When LiY (P6<sub>3</sub>/mmc) is calculated with r²SCAN, the magnetization M is 0.00 μB per atom.
When Au<sub>3</sub>SeF (P1) is calculated with r2SCAN+rVV10, the magnetization M is 0.00 μB per atom.
We ran r2SCAN+U on Fe1 Mo1 Na2 O4 (P2/m, No. 10) and found that its magnetization M is 0.00 μB per atom.
When FeCoGa (P-3m1) is calculated with r²SCAN, the magnetization M is 1.31 μB per atom.
When PdTiS2 (C2/m) is calculated with r2SCAN+rVV10, the magnetization M is 0.00 μB per atom.
When KLiMg2Sb2 (P-3m1) is calculated with HSEsol, the magnetization M is 0.00 μB per atom.
We ran r²SCAN on chalcopyrite CuAlS<sub>2</sub> and found that its magnetization M is 0.00 μB per atom.
When FeCoAu2 (P4/nmm) is calculated with r²SCAN (remark: the magnetic order is undecided), the magnetization M is 1.21 μB per atom.
We ran r2SCAN+rVV10 on AgIn<sub>2</sub>AsTe<sub>2</sub> (I-4m2) and found that its magnetization M is 0.00 μB per atom.
When CsAuI4O12 (P-1) is calculated with r2SCANh, the magnetization M is 0.00 μB per atom.
We ran r²SCAN on Ni2Pt3 (P-1) and found that its magnetization M is 0.58 μB per atom.
We ran r2SCAN+rVV10 on YC (Pccn) and found that its magnetization M is 0.00 μB per atom.